[harmonic transition-state theory on RPBE//rev-vdW-DF2] hydrogen loss from adsorbed CH3CH2OH (CH3CH2OH* → CH2CH2OH* + H*) on the Ru(0001) slab carrying 1.9 preadsorbed C5H4Me groups per nm², 1.59 nm² surface supercell: log10 of the reverse reaction rate per site in s⁻¹ at unit coverages and 300 °C = 4.0
[harmonic transition-state theory on rev-vdW-DF2] CH3CH2OH* dissociation to CH3CHOH* + H* on CO/Mo(110) with 10.7 CO species/nm², 1.12 nm² surface supercell (remark: this method missed its lab check on clean surfaces' barriers; includes a transfer of charge that depends on the cell, and is probably overstated): log10 of the reverse reaction rate per site in s⁻¹ at unit coverages and 300 °C = 1.2